Simulation summary

Within HSE06-D3(BJ)//r2SCAN+rVV10, the etch step (*Si)Ge(OH)3 + HCl(g) → *SiH + GeCl(OH)3(g) (HCl breaking the last Ge-Si back bond) on (111)-oriented silicon in which every top surface atom carries one H atom (A_cell = 1.15 nm²) (remark: its k-points omit Γ, so the gap may be too wide) is found to have a theoretical gap of the thin slab with its surface states (before the step) of 1.85 eV, a highest occupied level of the slab (before the step, relative to vacuum) of -5.44 eV, a lowest unoccupied level of the slab (before the step, relative to vacuum) of -3.59 eV, a theoretical gap of the thin slab with its surface states (at the transition state) of 1.86 eV, a theoretical gap of the thin slab with its surface states (after the step, with any gaseous product gone) of 1.85 eV and a highest occupied level of the slab (after the step, with any gaseous product gone, relative to vacuum) of -5.27 eV.

Within HSE06-D3(BJ)//r2SCAN+rVV10, the etch step (*O)3Si(OH) + HF(g) + NH3(g) → (*O)2SiF(OH) + *OH + NH3(g) (HF breaking the Si-O back bond, with NH3 as the proton's relay) on α-quartz SiO2(10-10) with 7.6 vicinal silanols per nm² (A_cell = 1.31 nm²) is found to have a theoretical gap of the thin slab with its surface states (before the step) of 7.54 eV, a highest occupied level of the slab (before the step, relative to vacuum) of -9.41 eV, a lowest unoccupied level of the slab (before the step, relative to vacuum) of -1.87 eV, a theoretical gap of the thin slab with its surface states (after the step, with any gaseous product gone) of 7.39 eV, a highest occupied level of the slab (after the step, with any gaseous product gone, relative to vacuum) of -9.12 eV and a lowest unoccupied level of the slab (after the step, with any gaseous product gone, relative to vacuum) of -1.73 eV.

The etch step (*N)2(*NH)SiCl + HF(g) → (*N)2(*NH)SiF + HCl(g) (HF replacing Cl) on β-Si3N4(0001) with a mixed termination of 6.0 NH2 nm⁻² and 6.0 NH nm⁻² (A_cell = 1.50 nm²) was studied in HSE06-D3(BJ)//r2SCAN+rVV10, where its theoretical gap of the thin slab with its surface states (before the step) equals 4.36 eV, its highest occupied level of the slab (before the step, relative to vacuum) equals -5.13 eV, its lowest unoccupied level of the slab (before the step, relative to vacuum) equals -0.77 eV, its theoretical gap of the thin slab with its surface states (at the transition state) equals 3.78 eV, its theoretical gap of the thin slab with its surface states (after the step, with any gaseous product gone) equals 4.30 eV and its highest occupied level of the slab (after the step, with any gaseous product gone, relative to vacuum) equals -5.04 eV.